Simulation summary

When aluminum incorporated on the nickel sublattice in Ni3CoSi8 (space group Pm-3m, cubic) (1 in every 6 substituted) is calculated with PET-OMat-S (machine-learned potential), the substitutional energy is 3.0 eV.
We ran DFT (PBEsol) on a (010)-oriented Pb5Se2Te3 surface (space group C2/m, monoclinic) (slab thickness = 9.5 Å) and found that its calculated direct gap Eg,dir is 0.745 eV.